Calculated properties

## OH-terminated α-cristobalite SiO2(101) with 4.9 OH nm⁻² as single silanols, reaction La-O-H* + GaMe3 → La-O-GaMe2* + CH4 (next cycle's ligand exchange; following O-H* + LaCp3 → O-La(C5H5)2* + CpH and then O-La(C5H5)2* + H2O → O-La(C5H5)(OH)* + CpH and then O-La(C5H5)(OH)* + H2O → O-La(OH)2* + CpH; the grafted La is bonded to two O and two OH of the surface), in-plane supercell area of 1.63 nm²
rev-vdW-DF2//r2SCAN+rVV10 results
remark: not checked against measurements; the starting surface has a lower form
initial-state adsorption energy ΔE_ads (negative if energetically favourable): -1.16 eV
energy of reaction ΔE_r (reactants and products both separated): -1.11 eV
overall reaction energy at the most favourable site found (isolated reactants → isolated products): -1.26 eV
E(adsorbed products before desorption) − E(separated reactants): -1.19 eV
desorption energy E_des of the gaseous product: 0.08 eV